rev-vdW-DF2//r2SCAN+rVV10 predicts that the etch step (*CH2)(*O)2SiF + CH3F(g) → (*O)2SiF2 + *CH2(CH3) (CH3F breaking the Si-C back bond; CH2 in place of one of the site's O neighbours) on OH-covered SiO2 (101) surface (α-cristobalite model) with 4.9 (Si-O)3Si-OH groups per nm² (1.63 nm² supercell) (remark: r2SCAN+rVV10 missed its lab check on barriers) has an energy barrier from the adsorbed state of 3.10 eV and a transition-state energy vs. reactants at infinite separation of 2.79 eV.